Calculations on trigonal Hg3Zn3SeTe5 [P3m1] with PET-MAD-S 1.6 (machine-learned potential) yield a lowest optical phonon at the zone centre (negative if imaginary) of 18.16 cm⁻¹.